Th(CN₂)₂ (space group #70) was studied in r²SCAN+rVV10, where its strength per volume of all the infrared lines between 1800 and 2500 cm⁻¹ equals 108.62 km/mol per Å³.